{"compound": "InGaZnO4 with an amorphous structure", "system": "O atom (neighbours Ga at 1.92 Å (which has 4 O), Ga at 1.94 Å (4 O), Zn at 1.99 Å (5 O), In at 2.28 Å (6 O); 2.47 Å from the defect) at an O vacancy (charge +2; the missing O was bonded to 2 In and 1 Ga; nearest metals Ga at 2.4 Å, In at 2.5 Å, In at 2.5 Å, Ga at 3.0 Å and Zn at 3.1 Å)", "method": "r²SCAN with half a core hole", "remark": "such values missed their lab check; a learned potential made the glass", "O K-edge absorption onset shift relative to the same atom without the defect [eV]": -0.22, "O K-edge XANES centroid shift (same atom, with defect minus without) [eV]": 0.15}
{"compound": "α-cristobalite SiO2(101) surface with 2.4 OSi(CH3)3 and 2.4 OH groups per nm²", "system": "Al atom (bonded to 2 C and Cl, and to O of the surface) of intact adsorbed AlMe2Cl, θ = 0.61 nm⁻²", "method": "r²SCAN on r²SCAN+rVV10 geometries", "remark": "one of several forms of this termination", "Bader effective charge of aluminum in the ground state [e]": 2.33, "Bader atomic charge q(Al) in the core-hole final state, hole charge counted [e]": 2.44, "ΔN_Bader of the adsorbate (core-hole state minus ground state, overestimates charge transfer)": 0.16}